First-principles data

According to r2SCAN, orthorhombic Ga₂Ge in Cmcm, orthorhombic has a formation energy of 0.06 eV per atom.